DFT results

According to PBEsol on HSE06 bands + spin-orbit coupling, trigonal HfSnS$_4$ in P3m1, #156 (+0.75% biaxial strain parallel to (0001)) (remark: doubtful) has a hole mobility at 300 K (normal to the strained plane) of 24.35 cm²/(V s).